DFT results

formula  symmetry  case  theory  result  expt.
As2Se3  C2/m  Rh substituting for As (6-fold site), 1 in 12  HSE06+D3(BJ)  theoretical widest gap near the Fermi level 1.190 eV; theoretical gap between filled and empty levels 1.190 eV  undoped As2Se3 (amorphous): optical gap = 1.73 eV (optical absorption and reflectivity)
(1 1 0) K2NaCrH6 surface  Fm-3m, No. 225  slab thickness = 11.4 Å  GGA-PBEsol  electron affinity 2.43 eV  -
(11-20) LaIrAs2 surface  R-3m, No. 166  slab thickness = 10.2 Å  HSE  theoretical band gap 0.00 eV  -
TaRuSi  Pnma, No. 62  neutral point defect Ru_Ta, 24-atom simulation cell  HSE  density of states within about 0.4 eV of the Fermi level 0.369 states/eV per atom  -